Calculations on Rb2LiCrBr6 (P-3m1) with r²SCAN+U+rVV10 yield an average atomic basin volume of rubidium from Bader analysis of 29.1 Å3, an average atomic basin volume of lithium from Bader analysis of 3.6 Å3, an average atomic basin volume of chromium from Bader analysis of 10.1 Å3 and an average atomic basin volume of bromine from Bader analysis of 36.3 Å3.
Calculations on YMoFe (R$\bar{3}$m, No. 166) with DFT-r2SCAN yield an average atomic basin volume of yttrium from Bader analysis of 15.4 Å3, an average atomic basin volume of molybdenum from Bader analysis of 21.7 Å3 and an average atomic basin volume of iron from Bader analysis of 17.9 Å3.